[r2SCAN+rVV10] freestanding (111)-oriented cubic Fm-3m HfO₂ thin film with a thickness of 5 cation layers, O → NH substitution, 2 per 44 Å² on each side (remark: not checked against measurements; the film left that phase as it relaxed, and what it became depends on the search): ⟨M–NH⟩ bond length for surface NH shared by 3 metal centers = 2.31 Å, average Bader charge of surface NH bonded to 3 cations = -1.24 e, average surface M–O_3c bond length = 2.17 Å, average Bader charge of surface O_3c = -1.35 e, average surface M–O_4c bond length = 2.19 Å, average Bader charge of surface O_4c = -1.34 e